Task: estimate the DFT (r2SCAN) result for Mn₂NaSbTe (space group I4₁md).
Answer: volume per atom 27.6 A^3/atom